First-principles data

Q: What does RPBE//rev-vdW-DF2 give for SiI$_{3}$CH$_{3}$ on the Si-terminated PtSi(011) surface (axes b < a < c) (remark: the same calculation in rev-vdW-DF2 missed its lab check)?
A: The chemisorption or physisorption energy (negative if bound) is 0.33 eV and the formation energy with CH$_{4}$(g), SiH$_{4}$(g), HI(g) and H$_{2}$(g) as reference species is -1.26 eV.

Q: What does HSE06-D3//r2SCAN+rVV10 give for Ta(NMe2)5 adsorbed on bare β-Ga2O3(010) (coverage 0.73 per nm², intact) (remark: not checked against measurements; partly dissociated, with a bond stretched by over 18%; the surface is metastable, as it has a lower form; at best metastable, as a reacted form is lower in r2SCAN+rVV10)?
A: The E$_{slab}$+ads − E$_{slab}$ − E$_{ads}$,free is -3.49 eV.

Q: What does HSE06-D3//r2SCAN+rVV10 give for phenol adsorbed on β-Si3N4(0001) with 6.0 NH2 and 6.0 NH per nm² (coverage 0.67 per nm², intact) (remark: not checked against measurements)?
A: The E$_{slab}$+ads − E$_{slab}$ − E$_{ads}$,free is -0.82 eV.

Q: What does r2SCAN+rVV10 give for atomic Cl adsorbed on chlorinated α-Al2O3(0001), with 5.1 terminal Cl and 5.1 bridging OH per nm² (coverage 0.73 per nm²) (remark: not checked against measurements)?
A: The E$_{slab}$+ads − E$_{slab}$ − E$_{ads}$,free is -0.85 eV and the ΔE$_{ads}$ relative to ½ Cl$_{2}$(g) is 0.46 eV.

Task: estimate the ωB97M-V//r2SCAN+rVV10 result for adsorbed Si$_{2}$Cl$_{6}$ on clean MgO(100) (coverage 0.71 per nm², intact) (remark: not checked against measurements; a bond of the surface opens).
Answer: E$_{slab}$+ads − E$_{slab}$ − E$_{ads}$,free -1.89 eV

Q: What does RPBE-D3//r2SCAN+rVV10 give for HNMe2 adsorbed on Si(100)-(2×1), with one NH2 and one H on each dimer, and every NH2 on the same side of the row (coverage 0.85 per nm², intact) (remark: not checked against measurements)?
A: The E$_{slab}$+ads − E$_{slab}$ − E$_{ads}$,free is -0.49 eV.

Q: What does ωB97M-V//r2SCAN+rVV10 give for AlCl3 on 4H-SiC(0001) terminated by one OH group per surface Si atom (intact molecule, surface coverage 1.02 nm^-2) (remark: not checked against measurements; an idealized termination; counts from the monomer, though the vapour can be largely dimers)?
A: The E$_{slab}$+ads − E$_{slab}$ − E$_{ads}$,free is -1.74 eV.

Q: What does RPBE give for H2Se adsorbed on bare Ru(0001) (coverage 0.99 per nm², intact) (remark: the same calculation in r2SCAN+rVV10 missed its lab check; at best metastable, as a reacted form is lower in r2SCAN+rVV10)?
A: The E$_{slab}$+ads − E$_{slab}$ − E$_{ads}$,free is -0.54 eV.

Task: estimate the r2SCAN+rVV10 result for HfCp2Me2 adsorbed on W(110), with half a layer of O in threefold hollows (2×1) (coverage 0.88 per nm², intact) (remark: not checked against measurements; at best metastable, as a reacted form is lower in r2SCAN+rVV10).
Answer: E$_{slab}$+ads − E$_{slab}$ − E$_{ads}$,free -1.35 eV

Task: estimate the HSE06-D3//r2SCAN+rVV10 result for Si2H6 adsorbed on amorphous SiO2 with 4.1 OH per nm² (coverage 0.69 per nm², intact) (remark: the same calculation in r2SCAN+rVV10 missed its lab check; one small patch, and a learned potential made the glass; the surface is metastable, as it has a lower form).
Answer: E$_{slab}$+ads − E$_{slab}$ − E$_{ads}$,free -0.66 eV

Q: What does RPBE//rev-vdW-DF2 give for Al(hfac)(CH3)2 adsorbed on Al-terminated θ-CuAl2(001) (hfac: hexafluoroacetylacetonate) (remark: the same calculation in rev-vdW-DF2 missed its lab check)?
A: The chemisorption or physisorption energy (negative if bound) is -0.61 eV and the formation energy referenced to solid Al and gas-phase CH$_{4}$, H$_{2}$O, HF and H$_{2}$ is 10.44 eV.

Task: estimate the RPBE-D3//r2SCAN+rVV10 result for GeH$_{4}$ on clean amorphous InGaZnO$_{4}$ (coverage 0.86 per nm², intact) (remark: not checked against measurements; one small patch, and a learned potential made the glass).
Answer: E$_{slab}$+ads − E$_{slab}$ − E$_{ads}$,free -0.55 eV

Q: What does r2SCAN+rVV10 give for AlMe3 adsorbed on AlN(10-10), with one NH2 on each top Al and one H on each top N (coverage 1.08 per nm², intact) (remark: not checked against measurements; counts from the monomer, though the vapour can be largely dimers)?
A: The E$_{slab}$+ads − E$_{slab}$ − E$_{ads}$,free is -1.46 eV.

Q: What does RPBE-D3//r2SCAN+rVV10 give for trisilylamine adsorbed on fluorinated monoclinic HfO2(-111), with 18.3 F per nm² (coverage 0.76 per nm², intact) (remark: not checked against measurements; the surface is metastable, as it has a lower form; a bond of the surface opens)?
A: The E$_{slab}$+ads − E$_{slab}$ − E$_{ads}$,free is -0.54 eV.

Task: estimate the optB88-vdW//rev-vdW-DF2 result for the CH$_{3}$CH$_{2}$CH$_{3}$/Co(0001) adsorption system (remark: the same calculation in rev-vdW-DF2 missed its lab check).
Answer: chemisorption or physisorption energy (negative if bound) -0.42 eV and formation energy relative to CH$_{4}$(g) and H$_{2}$(g) 0.91 eV

Q: What does rev-vdW-DF2 give for NF$_{3}$ on unpassivated, bare Pt(111) (coverage 0.94 per nm², intact) (remark: the same calculation in r2SCAN+rVV10 missed its lab check; at best metastable, as a reacted form is lower in r2SCAN+rVV10)?
A: The E$_{slab}$+ads − E$_{slab}$ − E$_{ads}$,free is -0.19 eV.